First-principles data

## VN (vanadium nitride) in P6̄m2, #187, Zn diffusion via vacancies, at a V lattice site with a paired V vacancy, rich limits bounded by the pure elements or by spontaneously forming vacancies, no competing compounds included
optB86b-vdW on r2SCAN geometries results
remark: the same calculation in r2SCAN missed its lab check; a structure wasn't relaxed in its final electronic state; diffusion in real samples may be far faster
diffusion activation energy at the equilibrium vacancy concentration under V-rich conditions: 6.84 eV
diffusion activation energy at the equilibrium vacancy concentration under N-rich conditions: 4.11 eV

## amorphous ternary oxide containing gallium and zinc in a mole ratio of 1 to 1, O atom (bonded to 1 Ga and 3 Zn; 3.84 Å from the defect) at interstitial H (charge +1; as a hydroxyl; nearest metals Ga at 2.3 Å, Zn at 2.4 Å, Zn at 2.5 Å, Ga at 2.7 Å and Ga at 2.8 Å)
LAK on r2SCAN geometries results
remark: such values missed their lab check; a learned potential made the glass
C_Q (e²qQ/h) of ¹⁷O: 3.42 MHz

## amorphous ternary oxide containing gallium and zinc in a mole ratio of 1 to 5, Ga atom (bonded to 4 O; 3.73 Å from the defect) at interstitial H (charge -1; as H on metal; nearest metals Zn at 1.7 Å, Zn at 1.8 Å, Zn at 2.8 Å, Zn at 3.3 Å and Zn at 3.4 Å)
r2SCAN results
remark: not checked against measurements; a learned potential made the glass; usually not the lowest form at this charge; without the cell's charged background, about 0.2 eV higher per unit of positive charge; with the core hole its sign may differ
initial-state Ga 1s core-level binding energy shift relative to the Ga average in the defect-free film: -0.51 eV
initial-state Ga 1s core-level binding energy shift relative to the same atom in the defect-free structure: -0.01 eV

## hydrogenated amorphous carbon (a-C:H, 36 at.% H, C₉₆H₅₄ cell), reaction C=C + HCl → C(Cl)-CH of one molecule with one C=C bond, at one 1.32 Å bond picked as typical, with the attacked C bonded to 3 C, and the double bond's other C to 1 H and 2 C at angles of 117° and 122° to the bond, in the product
r2SCAN+rVV10 results
remark: the glass is a bond-switching model
distance from the attacked C to the double bond's other C: 1.50 Å
d(C–Cl) between the attacked atom and the Cl from the molecule: 1.86 angstrom
distance between the Cl of the molecule and the transferred H: 2.45 angstrom
distance from the double bond's other C to the transferred H: 1.07 Å

## LaCl₃(101̄0) surface, reaction La* + 3 Cl* + HBr(g) → La vacancy + LaCl2Br(g) + HCl(g) at a top La atom (originally bonded to 8 Cl), surface unit cell of 1.96 nm²
rev-vdW-DF2//r2SCAN+rVV10 results
remark: r2SCAN+rVV10 missed its lab check on which materials etch
energy change of the overall reaction per etched atom: 4.47 eV

## amorphous ternary oxide containing gallium and zinc in a mole ratio of 2 to 1, O atom (bonded to 3 Ga at 1.90 to 1.92 Å), quenched, defect-free, sample ID 7
LAK on r2SCAN geometries results
remark: such values missed their lab check; a learned potential made the glass
C_Q (e²qQ/h) of ¹⁷O: 5.91 MHz

## monoclinic hafnium oxide in P2₁/c, #14, Cuᵢ-C(O) complex, charge -1, on the O site with 4 Hf at 2.14 to 2.25 Å, atom: Hf with 6 O at 2.10 to 2.38 Å, 1 C at 2.16 Å and 1 Cu at 2.57 Å, 2.2 Å from the defect
r2SCAN results
ground-state q_Bader(Hf): 2.49 e
Δq_Bader(Hf) relative to the pristine bulk: -0.17 e

## C5H4C2H5 adsorbate layer on the rhodium (100) surface, 1.82 nm² surface supercell
rev-vdW-DF2 results
remark: not checked against measurements
adlayer formation energy per adsorbate at 0.6/nm², with gaseous CH₄ and H₂ as reference states: 4.14 eV
adlayer formation energy per adsorbate at 1.1/nm², with gaseous CH₄ and H₂ as reference states: 4.18 eV
adlayer formation energy per adsorbate at 1.7/nm², with gaseous CH₄ and H₂ as reference states: 4.22 eV
adlayer formation energy per adsorbate at 2.2/nm², with gaseous CH₄ and H₂ as reference states: 4.24 eV
adlayer formation energy per adsorbate at 2.8/nm², with gaseous CH₄ and H₂ as reference states: 4.33 eV

## rutile titanium dioxide in P4₂/mnm, #136, point defect Ni(Ti), total magnetic moment 0 μB for q = 0 and 1 μB for q = -1
r2SCAN + one-dimensional multiphonon theory with HSE06 coupling results
remark: the same atoms are lower as another defect; the spin is unsure; a lower electronic state was found; depends on the cell's size; the host also self-traps holes; other routes probably dominate; such values missed their lab check badly, and real capture can be far faster
σp(T = 300 K) for direct multiphonon capture of a hole at a defect of charge -1: 6.9e-20 cm²

## antiferrodistortive strontium titanate, point defect Hg(Ti), charge -1, spin 1/2, about C1 symmetry, nucleus: O with 1 Ti at 1.78 Å, 1 Hg at 2.24 Å and 3 Sr at 2.47 to 2.99 Å, 2.24 Å from the atom with the most spin
r2SCAN on HSE06 geometries results
remark: this charge is never the stable one; some of the distortion may be the host's own; in a test radical the isotropic part was over 25% off the all-electron value
isotropic part of the ¹⁷O hyperfine tensor: 8.26 MHz
¹⁷O dipolar hyperfine coupling T (A∥ = a_iso + 2T): 0.39 MHz

## O interstitial near the o-Hf₀.₅Zr₀.₅O₂(100)/a-SiO₂ interface, 1.2 Å from interface 1 on the a-SiO₂ side, q = +2: 1 O + 1 Si neighbours, q = -2: 1 Hf + 1 Si neighbours
HSE06 results
remark: one site in one model; shallow levels aren't counted; includes a wider rearrangement of the stack; the defect moves or rebonds away from this site; its depth differs with its charge
lowest-energy charge state with the Fermi level at the valence-band maximum of orthorhombic Hf₀.₅Zr₀.₅O₂: 2 e
stable charge state with the Fermi level at the CBM of orthorhombic Hf₀.₅Zr₀.₅O₂: -2 e

## (101)-oriented alpha-cristobalite SiO₂ with 4.9 Q3 Si-OH surface sites per nm², band of the Si-O stretch of OH bonded to Si (mixed with the motion of the slab's own bonds; the higher in wavenumber of 2 such; one mode per cell) at the reacting site after the step O-HfCl3* + H2O2 → O-HfCl2(OOH)* + HCl (earlier: HfCl4 binds at O-H and loses Cl as HCl), 1.6 nm² supercell
rev-vdW-DF2 results
remark: such values missed their lab check in r2SCAN+rVV10; the product may have lower forms
harmonic wavenumber: 960 cm-1

## rhombohedral Bi2Se3 in R-3m, Ge on Bi's site
r2SCAN+rVV10 with HSE06 band edges results
remark: this method missed its lab check
most positive stable charge state: 1 e
minimum stable charge q_min: -1 e

## gas-phase ligand-exchange reaction NbI₅ + TiCl₄ → NbClI₄ + TiCl₃I
ωB97X-D3(BJ) results
reaction entropy change ΔS at 298 K and a pressure of 1 bar: 18.0 J/(mol K)
zero-point energy correction to the reaction enthalpy: 0.1 kJ/mol

## aqueous BF₂-OSi(OH)₃ + H2O reaction with H₃PO₄ assistance (B-O cleavage, borosilicate glass cluster model), plus 3 explicit H2O, etchant conc. 1 M, proceeding associatively
r2SCAN-D4/SMD//B3LYP-D4 results
remark: this method missed its lab check; the change with temperature is unreliable; a deeper minimum may come first, from which it would be higher
log10 of the Eyring rate constant per bond (s⁻¹) at 80 °C and 1 M etchant: 6.3
log10 of the Eyring rate constant per bond (s⁻¹) at 160 °C and 1 M etchant: 7.7

## TaTiN₂ in I4₁/amd, #141, F at a vacancy trap on the Ta sublattice, F next to 6 N, 2 Ta and 1 Ti, with one Ti shifted from its own site onto an Ta site
r2SCAN results
remark: not checked against measurements; the real crystal is probably full of vacancies, unlike this ideal one; the lone vacancy reconstructs, with one Ti atom moved from its own site to a site of Ta
binding energy Eb between the vacancy and the F interstitial (zero-point vibrations omitted, positive if binding is favourable): 1.50 eV
vacancy trapping energy of interstitial fluorine with zero-point correction (positive when trapping is favorable): 1.50 eV

## W(110) (clean surface), Cl atom (in AlCl2; bonded to Al) of the adsorbed product of the step AlCl3 → AlCl2* + Cl*, 0.88 nm⁻² coverage
r2SCAN+rVV10 results
remark: the product may have lower forms
Cl-Al bond distance: 2.10 angstrom
vertical offset Δz from the highest non-H atom of the pre-adsorption surface: 3.9 angstrom

## the reaction cyclo[C(CH3)(Si)CHCHCHCH]* → (MeCp)* + Si* on Sc/Si-terminated ScSi(010) (axes c < a < b)
r2SCAN+rVV10//rev-vdW-DF2 results
remark: the same calculation in rev-vdW-DF2 missed its lab check
Ea from the adsorbed reactant: 0.22 eV

## second transition state in the aqueous cleavage of the Si-Si bond of SiH(NH2)2-SiH3 (a cluster model of silicon-rich nitride) by water, 3 further explicit waters, in pure water, associative path; at this point: H transfer
B3LYP-D4/C-PCM results
Si-Si bond distance (bond to the leaving group): 2.372 angstrom
magnitude of the unstable-mode frequency: 941 cm-1

## amorphous ternary oxide containing gallium and zinc in a mole ratio of 5 to 1, O atom (bonded to 3 Ga; 3.50 Å from the defect) at an O vacancy (charge +2; the missing O was bonded to 3 Ga; nearest metals Ga at 2.2 Å, Ga at 2.5 Å, Ga at 2.6 Å, Ga at 3.1 Å and Zn at 3.1 Å)
LAK on r2SCAN geometries results
remark: such values missed their lab check; a learned potential made the glass
C_Q (e²qQ/h) of ¹⁷O: 4.60 MHz

## the reaction SiH2I2* → SiH2I* + I* on Si-terminated tetragonal MoSi2(112) precovered with 4.0 N(CH3)2 per nm², 1.24 nm² cell
optB88-vdW//rev-vdW-DF2 results
remark: the same calculation in rev-vdW-DF2 missed its lab check on clean surfaces' barriers; the barrier may be too high, as the path starts above the reactants' lowest state; the surface itself rearranges; the layer rearranges into a higher form than its reference, and a lower one may exist; DFT didn't follow the whole path
Ea from the adsorbed reactant: 1.42 eV
reverse reaction barrier with respect to separately adsorbed products: 2.19 eV
transition-state level on the energy profile, with the gas-phase reactant as zero: 0.85 eV
transition-state destabilization relative to the clean surface, both energies referenced to the gas (positive = less stable): 1.33 eV

## wz-ZnO(101̄0) (bare, then O exchanged for 2 F, 4.5/nm²), recoil ejection of ZnF from the surface, E_kick = 7.219 eV away from the surface along its normal, on ZnF as a whole incl. bridging ligands, single run, 1 Zn-O, 4 Zn-F and 1 F-Zn anchoring bonds, Zn 0.88 Å below the topmost atom, 1.34 nm² cell, 0 K, fragment tracked as kicked atoms with attached ligands, dissociated ones removed
r2SCAN molecular dynamics results
remark: may be off, as the trajectory didn't conserve energy well
rise of the departing fragment at 129.2 fs: 3.53 angstrom
rise of the departing fragment at 164.12 fs: 4.02 angstrom
rise of the departing fragment at 199.18 fs: 4.50 angstrom
rise of the departing fragment at 235.18 fs: 5.03 angstrom

## surface obtained by adding 7.9 Cl atoms per nm² to bare Cu(100), recoil ejection of Cu from the surface, kick along the outward normal to Cu, 8 Cu-Cu and 2 Cu-Cl bonds to the surface, 1.66 Å below the highest atom, 1.01 nm² cell at 0 K
r2SCAN molecular dynamics results
remark: not checked against measurements
estimated outward translational kinetic energy of emitted CuCl₂ far from the surface, given a recoil of 6.237 eV: 0.20 eV

## interfacial Zn in the Mo(110)/N-TiN(111) coincidence interface (N-terminated TiN), solute occupying an Mo site 2.9 Å from the interface plane, one per 0.98 nm², surface cells matched 14:13, rotated by 0.8°, TiN strained 0.2% and -2.7%
r2SCAN results
remark: not checked against measurements; an idealized interface, with no sites tried inside the TiN
E_seg relative to a substitutional site in bulk Mo (negative if bound): -0.15 eV

## O interstitial at the asymmetric Σ75 (3 4̄ 0)/(2 1̄1 10) grain boundary in fcc Ir (misorientation 52.2°), position 16 in the MLIP stability order of 132 sites (most stable = 1), coverage of 0.9 solute atoms per nm²
PBEsol + SOC + Landauer transport results
remark: the same calculation in r2SCAN missed its lab check on pure metals' clean boundaries
added area-specific resistance vs. the undoped boundary: 0.021 fΩ m²
specific resistance: 0.633 fΩ m²
average electron reflection coefficient, incident from the (3 4̄ 0) grain: 55.3 %
average electron reflection coefficient, incident from the (2 1̄1 10) grain: 54.8 %
area-normalized Landauer conductance: 0.8699 ×10¹⁵ S/m²

## nitrided SiO₂/Si(001), N atom (bonded to 3 Si at 1.73 to 1.75 Å; 2.7 Å from the defect's centre; 0.3 Å into the amorphous SiO2 from the interface) at a regular Si-Si bond with added O (charge 0; 1.1 Å into the Si from the interface) in a stack
PBEsol ΔSCF on HSE06 geometries results
remark: atoms' shifts narrowly missed their lab check; one small model of the interface
N 1s peak position in binding energy (zero at the Si VBM, one-point experimental calibration): 397.61 eV

## Al₃YN₄ in Cm, #8, point defect Er(Y), ordered alloy, Δμ_Er = 0 eV and Δμ_Y = 0 eV relative to the elemental phases
r2SCAN with HSE06 band edges results
remark: the guest's 4f shell is frozen; not checked against measurements
formation energy at the VBM for charge state +2: 0.06 eV
formation energy at the VBM for charge state 0: -0.20 eV
defect formation energy at mid-gap: -0.20 eV

## V2AlC in P63/mmc, N migration by the interstitial mechanism, in the fastest direction, within the (001) plane, under 1 bar each of NH3 and H2, as if the solution stayed dilute and no compound formed
PBEsol + harmonic transition-state theory on rescaled r2SCAN geometries and vibrations results
remark: not checked against measurements; one saddle of the network is mostly a move of host atoms, with an assumed prefactor; beyond the dilute limit, so only a formal value
log10 permeability in atoms/(m·s) at 100 °C: -4.3
log10 permeability in atoms/(m·s) at 400 °C: 8.1
log10 permeability in atoms/(m·s) at 800 °C: 14.0

## N vacancy with added F near the interface of SiO₂ on the polar faces of GaN, in the GaN, 1.3 Å away from interface 1 with SiO₂, gallium face (0001)
HSE06 results
remark: one site in one model; the defect moves or rebonds away from this site; includes a wider rearrangement of the stack; a lower state of another sort isn't counted; its rebonding leaves an atom further out short of a bond; not checked against measurements
binding energy with respect to free atomic fluorine (positive if favorable) for a Fermi level at the GaN valence band edge: 2.44 eV
F removal energy referenced to the free atom at EF = (Ec + Ev)/2 of GaN (positive if bound): 4.05 eV

## CHCHCCHCH₂CHC(ads) → CCHCH₂CHCCHC(ads) + H(ads) on the Pt(111) surface
rev-vdW-DF2 results
dTS(C-H), breaking bond: 1.53 angstrom
TS imaginary mode frequency with a frozen slab (absolute value): 827 cm-1
q_Bader(ads) at the TS: -0.35 e
zero-point energy contribution to the forward activation barrier: -0.13 eV

## interstitial F in the subsurface of Si-terminated PtSi(011), lattice axes b < a < c, F coverage 10.1 nm⁻² (8 atoms per cell), most weakly bound adatom in its most stable site between 2.37 and 4.73 Å deep, other adatoms remaining on the surface
rev-vdW-DF2 results
remark: this method missed its lab check on pure metals; the layer reconstructs the surface, and other reconstructions may be lower; metastable, as a structure with a displaced host atom lies lower; reference state: metastable, as a structure with a displaced host atom lies lower
energy difference ΔE with respect to F at the surface adsorption site: 3.75 eV

## rupture of the Si–Si bond in SiH(OH)₂-SiH₃ (a cluster representing silicon) by hydrolysis in aqueous medium with H₃PO₄ as promoter, 3 more waters included explicitly, 1 mol dm⁻³ etchant, proceeds directly with no adduct
LC-ωPBE-D3(BJ)/SMD//B3LYP-D4 results
remark: this method missed its lab check
ΔG‡ at 25 °C (maximum rise in G from the reactants or any prior minimum): 116.3 kJ/mol
log10 of the Eyring rate constant per bond (s⁻¹) at 25 °C and 1 M etchant: -7.6